According to ωB97M-V without VV10//ωB97X-D3(BJ), gaseous Ru(CO)3(tBu-dad) (name: tricarbonyl(1,4-di-tert-butyl-1,4-diazabutadiene)ruthenium) has a μ of 3.65 D.